Calculated properties

Crystal, Symmetry, System, Functional, Remark, Result
alpha-Al2O3, R-3c, "C on Al's site next to La on Al's site, charge +2, spin 1/2, about C1 symmetry, nucleus: O with 3 Al at 1.79 to 1.98 Å, 2.08 Å from the atom with the most spin", DFT-HSE06, "the sign means little, as η is near 1", ¹⁷O quadrupolar coupling constant CQ 7.14 MHz; electric field gradient asymmetry parameter 0.95
m-hafnium dioxide, -, "In-F pair (In_Hf–F_O), charge +1, spin 1/2, on the O site with 3 Hf at a mean 2.08 Å, about C1 symmetry, nucleus: O with 3 Hf at 2.04 to 2.19 Å, 2.77 Å from the atom with the most spin", PBEsol on HSE06 geometries, "the sign means little, as η is near 1", ¹⁷O quadrupolar coupling constant CQ -1.38 MHz